Calculated properties

Cd4Zn2SeS5 (P3m1) was studied in DFT-PBEsol, where its V/N equals 23.3 A^3/atom.
Within DFT (r2SCAN), ordered AlSe$_{0.5}$S$_{0.5}$ (#156) (remark: doubtful: it includes the strain energy of another functional's geometry) is found to have an E$_{f}$ of -0.92 eV/atom.